Simulation summary

Formula; Space group; Method; Computed energy band gap [eV]; experimental value
MnNi5; P4/mmm; r2SCAN; 0.00; -
Sr4Hf3TiO12; P-1; HSE06; 4.33; -
Rb2ZnCl4; Pnma; HSE06; 5.94; -
TlZn3GaO6; R3m; r2SCAN; 0.96; -
Sr2Bi2O2Te3; C2/m; HSE06; 1.32; -
Ca2AsI; R-3m; HSE06; 2.28; -
AgAlGeSe4; I-4; HSE06; 2.46; AgAlGeSe4 (phase not stated): optical gap 2.02 eV (298 K)
Sn2SeS; Pmn2_1; HSE06; 1.04; -